First-principles data

Compound  Space group  System  Functional  Remark  E<sub>f</sub> [eV]
PbGe7  P3m1  neutral Ge vacancy (site 2 of 7), 32-atom cell, Pb-rich  LAK  doubtful: it includes the strain energy of another functional's geometry  2.1